When C substituting for O, with H added, near the a-SiO2/a-InGaZnO4 interface (z = 4.0 Å into amorphous InGaZnO4, with z = 0 at interface 1) is calculated with HSE (remark: one site in one model; includes a wider rearrangement of the stack; an unsure charge correction; the passivant doesn't stay bonded at the defect; its depth differs with its charge; not checked against measurements), the E_bind (> 0 if bound) relative to interstitial H 6.0 Å into amorphous InGaZnO4, E_F at CBM (a-InGaZnO4) is 0.21 eV.